With HSE06, we obtain for Li on the Cu site (site 6 of 7) in Cu7Pt5 (P3m1) (14.3% Li doping) a density of states N(E) averaged over approximately EF ± 0.4 eV of 0.305 states/eV per atom.